DFT results

formula & system & theory & remark & core-level Cl 2p3/2 binding energy (from the vacuum level of the adsorbate-free surface, calibrated to one measured line) [eV] \\
\hline
silanol-terminated SiO$_2$ (α-cristobalite, (101) face) with 4.9 single ≡Si–OH sites per nm² & Cl atom (in Cl3H2HfO3Zr; bonded to Zr; accepting an H bond from O; one of 3 alike) of the adsorbed product of the step Hf-O-H* + ZrCl4 → Hf-O-ZrCl3* + HCl (earlier: HfCl4 binds at O-H and loses Cl as HCl, then H2O replaces the grafted group's Cl with OH, releasing HCl (three times)), adsorbed at a surface density of 0.61 × 10¹⁴ per cm² & r2SCAN ΔSCF on r2SCAN+rVV10 geometries & its lab check passed, but had no case like this; the product may have lower forms & 204.59 \\